Simulation summary

r²SCAN molecular dynamics run on Si0.5Ge0.5(100)-(2×1):H, one H per dimer atom, with an added O areal density of 6.5 nm⁻², recoil ejection of O from the surface, kick along the outward normal to the O atom, which has 1 O-Ge and 1 O-Si bonds to the surface and lies 1.23 Å below the highest atom, 1.22 nm² cell at 0 K (remark: not checked against measurements) finished: estimated residual outward kinetic energy of O after escape, for a recoil energy of 11.4 eV = 0.08 eV